DFT results

Al₂In₃PSb₄ (space group No. 160), (0001) plane strained biaxially by +2% by optB88-vdW -> V/N 33 A^3/atom
TiNb₃C₄ (space group No. 65) by hybrid DFT (HSE06) -> V/N 11 A^3/atom